Calculated properties

crystal  space group  functional  remark  formation enthalpy [eV atom⁻¹]
Ti4VN4  I4/m, tetragonal  PET-OMat-S (machine-learned potential)  -  -1.57
NbSn2Se2Te4  P3m1  PBEsol  doubtful: it includes the strain energy of another functional's geometry  -0.18